{"compound": "α-silver gallium oxide", "system": "Pb_Ga, 1-in-13 replacement", "method": "LDA", "remark": "doubtful: it includes the strain energy of another functional's geometry", "substitution energy [eV]": 4.19}
{"compound": "L12 PtNi3", "space_group": "Pm-3m", "system": "Ta substituting for Ni, 1 in 24", "method": "r²SCAN", "substitution energy [eV]": -1.34}
{"compound": "Cd7S2Se3Te2", "space_group": "Cm", "system": "I_Te (site 1 of 2), 1-in-6 replacement", "method": "BLYP", "remark": "doubtful: it includes the strain energy of another functional's geometry", "substitution energy [eV]": 0.00}
{"compound": "PtCa2O4", "space_group": "Pbam", "system": "S_O (next to 2 Pt), 1-in-16 replacement", "method": "LDA", "remark": "doubtful: it includes the strain energy of another functional's geometry", "substitution energy [eV]": 2.08}
{"compound": "LiNbO3-type ZnGeO3", "space_group": "R3c", "system": "As substituting for Zn, 1 in 8", "method": "vdW-DF3-opt1", "substitution energy [eV]": 3.13}
{"compound": "WP2", "space_group": "C2/m", "system": "Nb substituting for W, 1 in 12", "method": "r2SCAN+SOC", "remark": "doubtful: it includes the strain energy of another functional's geometry", "substitution energy [eV]": -1.09}
{"compound": "Ni3RuSi4", "space_group": "R3", "system": "Bi_Si (next to 6 Ni, 1 Ru and 6 Si), 1-in-16 replacement", "method": "vdW-DF-cx", "remark": "doubtful: it includes the strain energy of another functional's geometry", "substitution energy [eV]": 3.29}
{"compound": "Sr4Ba3O7", "space_group": "Immm", "system": "P_O (site 4 of 4), 1-in-14 replacement", "method": "HSE06", "substitution energy [eV]": 5.14}
{"compound": "Ag2ZnSiO4", "space_group": "Pc", "system": "Re substituting for Zn, 1 in 4", "method": "PBEsol", "remark": "doubtful: two programs disagree under PBEsol", "substitution energy [eV]": 3.58}
{"compound": "Cd3Mg3S2Se4", "space_group": "P3m1", "system": "Br_S (next to 4 Mg), 1-in-8 replacement", "method": "r²SCAN", "remark": "doubtful", "substitution energy [eV]": 1.69}
{"compound": "SnGeTe2", "system": "S_Te (5-fold site) in a sheet, 1-in-18 replacement", "method": "PBEsol", "substitution energy [eV]": -0.54}
{"compound": "Cr3Si-type RhNb3", "system": "Sc_Nb, 1-in-24 replacement", "method": "r2SCAN+SOC", "remark": "doubtful: it includes the strain energy of another functional's geometry", "substitution energy [eV]": 0.08}